Compound	Space group	Case	Method	Volume [Å³ per atom]
LiNbO3-type zinc metatitanate	R3c, No. 161	+1.5% uniaxial strain along [1-100]	DFT-PBE	11
In2PAs	P3m1	+1% biaxial strain in the (0001) plane	DFT-r2SCAN	27